Task: estimate the DFT-LDA result for TiCo2Be (space group Fm-3m) (remark: doubtful).
Answer: density of states within about 0.2 eV of the Fermi level 0.178 states/eV per atom

Q: What does DFT (PBEsol) give for CoPtFe2 (space group Pmmm)?
A: The density of states within about 0.2 eV of the Fermi level is 1.075 states/eV per atom, the mean Fermi velocity is 2.948 10⁵ m/s, the spin polarisation near the Fermi level is -53.30 % and the largest spin moment on one atom is 2.659 μB.

Task: estimate the DFT (PBE) result for WTiN (space group Cmmm).
Answer: density of states within about 0.2 eV of the Fermi level 0.635 states/eV per atom

Task: estimate the DFT-LDA result for NiTiSi4 (space group P4/mmm).
Answer: density of states within about 0.2 eV of the Fermi level 0.349 states/eV per atom

Q: What does DFT-LDA give for InPd2La (space group P6_3/mmc) (P = 4 GPa) (remark: doubtful: the average over energy may be far from the value at the Fermi level itself, and can even change the other way)?
A: The density of states within about 0.2 eV of the Fermi level is 0.523 states/eV per atom.

Q: What does TPSS give for ZrSeTe (space group P-6m2)?
A: The density of states within about 0.2 eV of the Fermi level is 0.423 states/eV per atom.

Q: What does DFT (PBEsol) give for a two-dimensional (2D) nanosheet of Ga2AlSb3Te9?
A: The density of states within about 0.2 eV of the Fermi level is 0.228 states/eV per atom.

Task: estimate the LDA (VWN) result for TaHfSi2 (space group R-3m).
Answer: density of states within about 0.2 eV of the Fermi level 0.552 states/eV per atom and mean Fermi velocity 4.677 10⁵ m/s

Task: estimate the DFT (PBEsol) result for Nb2HfN3 (space group I4/mmm) (-1% axial strain in the [001] direction).
Answer: density of states within about 0.2 eV of the Fermi level 0.367 states/eV per atom, energy relative to the unstrained cell 2.079 meV/atom and uniaxial stress, positive in tension -5.876 GPa

Q: What does DFT-LDA give for Si4C3Ge (space group R3m)?
A: The density of states within about 0.2 eV of the Fermi level is 0.239 states/eV per atom.

Q: What does PW91 give for MoNbN2 (space group P-3m1) (under uniaxial strain of -3% in the [0001] direction, other dimensions fixed)?
A: The density of states within about 0.2 eV of the Fermi level is 0.371 states/eV per atom.

Task: estimate the DFT-LDA result for CoPtB2 (space group I-4m2) (in the unit cell of FeCoB2).
Answer: density of states within about 0.2 eV of the Fermi level 0.253 states/eV per atom

Task: estimate the DFT (PBE) result for Ca2CdZnS4 (space group P4/mmm) (remark: doubtful).
Answer: density of states within about 0.2 eV of the Fermi level 0.054 states/eV per atom

Q: What does DFT (PBEsol) give for CdRuAs2 (space group R3m)?
A: The density of states within about 0.2 eV of the Fermi level is 0.830 states/eV per atom and the mean Fermi velocity is 3.567 10⁵ m/s.

Task: estimate the DFT (PBEsol) result for Ta5CAs4 (space group R-3m) (P = 3 GPa).
Answer: density of states within about 0.2 eV of the Fermi level 0.658 states/eV per atom

Q: What does SCAN give for PbY3C (space group Pm-3m)?
A: The density of states within about 0.2 eV of the Fermi level is 0.457 states/eV per atom.